When the loss of Br from Al(CH₃CH(CH₂)CH₃)Br* forming Al(CH₃CH(CH₂)CH₃)* and Br* over Al₃Ta(110) (Al-terminated) is calculated with rev-vdW-DF2, the r(Al···Br) of the scissile bond in the transition structure is 5.31 angstrom, the magnitude of the imaginary frequency at the transition state in the rigid-slab approximation is 17 cm⁻¹, the net atomic Bader charges summed over the adsorbate in the transition state is -0.53 e and the E_ZPE(TS) − E_ZPE(IS) is -0.01 eV.